First-principles data

At the r2SCAN meta-GGA level, CdS2O7 (space group P21/c) shows a heat of formation of -1.4 eV atom⁻¹.
At the HSE06 hybrid DFT level, RbKMg2F6 (space group Fm-3m) shows a computed band gap Eg of 9.6 eV.
According to r2SCAN meta-GGA, Si2BON3 (space group P61) has a density of 2.99 g/cm3, a formation energy with respect to competing phases of 136 meV per atom and a cohesive energy of 6.24 eV atom⁻¹.
According to r2SCAN meta-GGA, Rb2CoVCl6 (space group Pnnm) has a cell volume per atom of 25 Å³ per atom.
At the r2SCAN meta-GGA level, half-Heusler TaIrGe shows a compression modulus of 216 GPa.
At the r2SCAN meta-GGA level, LiCoCl3 (space group R3c) shows a cell volume per atom of 19 Å³ per atom.
At the r2SCAN meta-GGA level, Cs2VAs2 (space group Ibam) (remark: the magnetic order is undecided) shows a maximum local moment m_max of 1.35 μB, a net magnetization of 0.00 T and an energetic preference for ferromagnetism over the lowest-lying alternative ordering of -0.7 meV per magnetic atom.
At the r2SCAN meta-GGA level, Lu2Cr4Al3C3 (space group C2/m) shows a computed band gap Eg of 0.0 eV.